Calculated properties

Q: What does PBEsol against the same structure relaxed again give for cubic Gd2Ge2O7 (compare: structure)?
A: The relative energy ΔE_PBEsol referenced to the lower-energy structure reported for the trial is -25 meV/atom.

Q: What does PBEsol against the same structure relaxed again give for tetragonal ScZrNi (P4/mbm) (compare: structure)?
A: The relative energy ΔE_PBEsol referenced to the lower-energy structure reported for the trial is 67 meV/atom.

Task: estimate the PBEsol against the same structure relaxed again result for CaMn2O4 (Fdd2) (compare: structure).
Answer: relative energy ΔE_PBEsol referenced to the lower-energy structure reported for the trial 38 meV/atom